DFT results

formula  symmetry  theory  shear modulus [GPa]  modulus of elasticity in tension [GPa]
Ga3Pd2La  P6/mmm, No. 191  DFT-PBEsol  53  138
Sn2LiSe3  Immm, No. 71  r2SCAN+rVV10  27  68
Pd3Ti2  Cmcm, No. 63  DFT-r2SCAN  41  114
Ga4V2Hf  I4/mmm, No. 139  DFT-r2SCAN  94  228